* KNaRu2O6 (C2/c, monoclinic), Cs-on-K substitution (CsK), 1 out of 4: PET-OMat-S (machine-learned potential) (remark: not the ground state) substitution energy 0.23 eV